1. clean NiAl(110), surface Ni atom (bonded to 6 Al and 3 Ni, and to N of the adsorbate; 0.2 Å below the adsorbate-free surface's top heavy atom; one of 2 alike) beside reacted NF3 (split into N (on Al and Ni) and 3 × F (on Al)), adsorbate coverage of 1.08 per nm²: r2SCAN ΔSCF on r2SCAN+rVV10 geometries (remark: its lab check passed, but had no case like this; other products may be lower) core-level Ni 2p3/2 binding energy (from the Fermi level, calibrated to one measured line) 852.64 eV, core-level Ni 2p3/2 binding-energy shift (relative to the substrate's own line) -0.23 eV, initial-state part of the Ni 2p3/2 shift (relative to the substrate's own line) -0.14 eV, final-state (screening) part of the Ni 2p3/2 shift (relative to the substrate's own line) -0.09 eV